| compound | symmetry | case | functional | result |
|---|---|---|---|---|
| Ti2Ta5 | I4/mmm | neutral vacancy on the titanium sublattice, 35-atom supercell | r2SCAN+D3(BJ) | density of states N(E) averaged over approximately EF ± 0.4 eV 1.169 states/eV per atom |
| ZrPtZn | P-62m | - | r2SCAN meta-GGA | mean atomic volume 17.4 Å^3/atom |